Computed values

At the DFT-r2SCAN level, a Pd-for-Ru substitution (next to 1 Hf and 7 Sc) in Sc₂HfRu₃ [P3̄m1, no. 164] (site fraction 1/18) shows a lattice constant a of 4.538 Å, a lattice constant c of 11.10 Å, an average distance from the dopant site to its 8 nearest neighbors of 2.816 Å and a change in average atomic volume of 0.392 %.
According to DFT-HSE06, a Ge-for-Si substitution in La₃FeAl₃Si₂ [P31m, no. 157] (site fraction 1/6) (remark: doubtful: it includes the strain energy of another functional's geometry) has an energy of substitution of -0.33 eV.
According to DFT-PBEsol, a neutral O vacancy defect (site 2 of 2) in barium tin oxide [P4/mmm, no. 123] (30-atom simulation cell, -3% equibiaxial strain parallel to (001)) has a computed maximum bandgap in the neighbourhood of the Fermi energy of 1.547 eV and a computed highest occupied to lowest unoccupied eigenvalue gap of 1.547 eV. In experiments on undoped BaSnO3 (perovskite, Pm-3m), the band gap is 3.1 eV.
At the DFT-HSE06 level, hexagonal GST147 [P3̄m1, no. 164] shows a computed maximum bandgap in the neighbourhood of the Fermi energy of 0.533 eV and a computed highest occupied to lowest unoccupied eigenvalue gap of 0.533 eV. In the lab, GeSb4Te7 (amorphous) shows an optical gap of 0.5 eV (film, optical transmission).